Crystal; System; Functional; Remark; log10 of the surface reaction rate constant relative to the adsorbed state, k in s⁻¹, T = 400 °C
Ru(0001), with a quarter layer of O in hcp hollows (2×2); "reaction [C6H6N]* + MoCl5 → Cl* + [C6H6N]MoCl4* at a full inhibitor layer of aniline (bound by aniline → C6H6N* + ½ H2; 4.0 per nm²), 1.76 nm² cell, gas at 10 Pa"; transition-state theory on rev-vdW-DF2//r2SCAN+rVV10; "not checked against measurements; an unconfirmed saddle; each molecule is taken to wait as the bound ion; the adsorbed precursor is ionized, so this holds only at about one per cell; with estimated vibrations"; -6.1